Computed values

r2SCAN+rVV10 gives the band of the antisymmetric deformation of CH3 bonded to C (2 modes per cell) at the reacting site after the step O-H* + Si(nPr)Cl3 → O-Si(nPr)Cl2* + HCl on amorphous SiO2 with 4.1 OH/nm² (1.5 nm² cell) (remark: not checked against measurements; one small patch, and a learned potential made the glass; the product may have lower forms) a per-cell infrared absorption intensity for light polarized normal to the surface of 6.3 km/mol.
rev-vdW-DF2 gives the band of the bend of SiH bonded to three Si (mixed with the twist of SiH2 bonded to C and Si; 5 modes per cell) at the reacting site before the step SiH2CH3* → SiH* + CH4(g) (at two bonded surface atoms (Si-SiH2CH3 and Si-H)) on otherwise hydrogen-covered silicon (110) face (1.3 nm² cell) (remark: not checked against measurements) a per-cell infrared absorption intensity for light polarized normal to the surface of 2.1 km/mol.